With Hartree-Fock, we obtain for a Pd-for-Rh substitution in trigonal BaO$_6$RhSb (P312) (1 of 6 replaced) (remark: doubtful: the cells may be in different spin or electronic states, so their differences needn't come from the stated change) a computed widest gap near the Fermi level of 6.291 eV.

With HSE06+D3(BJ), we obtain for a Br-for-S substitution in tetragonal germanium disulfide (P4$_2$/nmc) (1 of 16 replaced) a computed widest gap near the Fermi level of 1.649 eV and a computed gap between filled and empty levels of 0.000 eV. Experimentally, undoped GeS2 (amorphous) has an optical gap of 3.07 eV.

With DFT (r2SCAN), we obtain for a neutral Se antisite on the Sn site in triclinic Pb$_3$SSe$_3$Sn (P1) (calculated in a cell of 32 atoms) (remark: doubtful: the cells may differ in a second way, such as a distortion that only some of them made, so their differences needn't come from the stated change) a computed widest gap near the Fermi level of 0.495 eV and a computed gap between filled and empty levels of 0.495 eV.

Calculations on hexagonal Cs$_3$PoSe (P-6) with optB86b-vdW yield a computed widest gap near the Fermi level of 1.117 eV and a computed gap between filled and empty levels of 1.117 eV.

With DFT (LDA), we obtain for a neutral vacancy on the As sublattice (site 1 of 3) in trigonal AlAs$_6$In$_5$ (P31m) (calculated in a cell of 36 atoms) a computed widest gap near the Fermi level of 0.209 eV and a computed gap between filled and empty levels of 0.000 eV.

With hybrid DFT (HSE06), we obtain for a Sr-for-K substitution (9-fold site) in trigonal Br$_3$InK (P-3) (1 of 8 replaced) a computed widest gap near the Fermi level of 2.033 eV, a computed gap between filled and empty levels of 0.626 eV, a net spin moment of the cell of 1 μB and a largest spin moment on one atom of 0.219 μB.

Calculations on a neutral vacancy on the O sublattice (site 3 of 6) in rhombohedral Ga$_2$Mg$_3$O$_6$ (R3m) (calculated in a cell of 33 atoms) with revPBE0 yield a computed widest gap near the Fermi level of 3.816 eV and a computed gap between filled and empty levels of 3.816 eV.

With DFT (PBEsol), we obtain for a neutral vacancy on the F sublattice in rhombohedral F$_6$PdSr (R-3) (calculated in a cell of 32 atoms) a computed widest gap near the Fermi level of 0.899 eV and a computed gap between filled and empty levels of 0.899 eV.

With evGW0@PBEsol, we obtain for a Br-for-As substitution in chalcopyrite zinc germanium arsenide (1 of 16 replaced) a computed widest gap near the Fermi level of 0.588 eV and a computed gap between filled and empty levels of 0.588 eV. When undoped ZnGeAs2 (chalcopyrite, I-42d) is measured, the band gap is 1.15 eV (at Γ).

Calculations on a Re-for-Ca substitution in pyrochlore calcium pyrotantalate (1 of 8 replaced) with DFT (PBEsol) (remark: doubtful) yield a computed widest gap near the Fermi level of 1.163 eV.

Calculations on an As-for-P substitution (site 7 of 7) in monoclinic Al$_3$In$_5$P$_7$Sb (Pm) (1 of 14 replaced) with hybrid DFT (HSE06) yield a computed widest gap near the Fermi level of 1.431 eV and a computed gap between filled and empty levels of 1.431 eV.

With hybrid DFT (HSE06), we obtain for a neutral Li antisite on the Si site in tetragonal BaLi$_2$SiTe$_4$ (I-42m) (calculated in a cell of 32 atoms) (remark: doubtful: the moment doesn't fit the electron count, so bands are partly filled on this k-mesh) a computed widest gap near the Fermi level of 1.343 eV, a computed gap between filled and empty levels of 0.000 eV, a net spin moment of the cell of 2.75 μB and a largest spin moment on one atom of 0.310 μB.